Simulation summary

1. monoclinic HfO2(001) on amorphous SiO2, interstitial H (charge -1; 4.2 Å into the monoclinic HfO2 from the interface; nearest its centre are H at 0.0 Å, Hf at 2.1 Å and Hf at 2.1 Å) in a stack: PBEsol on HSE06 geometries (remark: atoms' shifts narrowly missed their lab check; one small model of the interface) defect-induced Hf 4f XPS binding energy shift in the initial-state approximation for the one atom of the lower-valued of 2 types located 2.1 Å from the center of the defect -0.04 eV, initial-state contribution to the defect-induced Hf 4f binding-energy shift ΔE<sub>B</sub> of an individual atom 2.1 Å from the defect center (algebraically higher of 2 distinct shifts at that distance) 0.20 eV, defect-induced O 1s core-level binding-energy shift without final-state effects, for an individual atom 2.2 Å from the defect centre -0.06 eV, initial-state ΔBE(O 1s) due to the defect (avg. of 2 atoms, 2.3 Å from defect center) -0.21 eV, defect-induced O 1s XPS binding energy shift in the initial-state approximation for the one atom of the lower-valued of 2 types located 2.6 Å from the center of the defect -0.20 eV, initial-state contribution to the defect-induced O 1s binding-energy shift ΔE<sub>B</sub> of an individual atom 2.6 Å from the defect center (algebraically higher of 2 distinct shifts at that distance) -0.14 eV